ωB97M-V/SMD//B3LYP-D4 predicts that the first transition state in the aqueous cleavage of the Si-Si bond of SiH(NH2)2-SiH3 (a cluster model of silicon-rich nitride) by HF (3 further explicit waters, etchant at 1 mol/L, associative path; at this point: Si-F forms) has a Wiberg bond order between the central Si and the leaving Si of 0.96, an IAO net charge q(Si) of the central atom of 1.08 e, a partial charge on the leaving silicon from intrinsic atomic orbital analysis of 0.38 e and a Wiberg bond index (WBI) for the incipient Si–F bond of 0.10.
ωB97M-V/SMD//B3LYP-D4 gives the first intermediate of the wet-etch step in which aqueous HF<sub>2</sub>⁻ breaks the Si-Si bond of Si(SiH<sub>3</sub>)F<sub>2</sub>-SiH<sub>3</sub> (cluster model of silicon) (1 further explicit water, etchant at 1 mol/L, associative path; at this point: adduct) a Wiberg bond order between the central Si and the leaving Si of 0.92, an IAO net charge q(Si) of the central atom of 1.22 e and a partial charge on the leaving silicon from intrinsic atomic orbital analysis of 0.30 e.
ωB97M-V/SMD//B3LYP-D4 predicts that the first transition state in the aqueous oxidation of the Si-Si bond of SiH(OH)-Si on an edge of a ten-atom cage cut from silicon and capped with H, as on a (100) face (a cluster model of silicon) by H2O2 with HF (3 further explicit waters, etchant at 1 mol/L, its parts already together, multistep oxidation; at this point: Si-O forms and 5 H transfers) has a Wiberg bond order between the central Si and the leaving Si of 0.96, an IAO net charge q(Si) of the central atom of 0.68 e, a partial charge on the leaving silicon from intrinsic atomic orbital analysis of 0.03 e and a Wiberg bond index (WBI) for the incipient Si–O bond of 0.29.
ωB97M-V/SMD//B3LYP-D4 predicts that the reaction intermediate for oxidation of the Si-Si bond in Si(SiH<sub>3</sub>)<sub>2</sub>F-SiH<sub>3</sub> (silicon cluster) by aqueous ClO⁻ (3 further explicit waters, etchant at 1 mol/L, multistep oxidation; at this point: adduct) has a Wiberg bond order between the central Si and the leaving Si of 0.93, an IAO net charge q(Si) of the central atom of 0.58 e, a partial charge on the leaving silicon from intrinsic atomic orbital analysis of 0.36 e and a WBI(Si–O, new bond) of 0.39.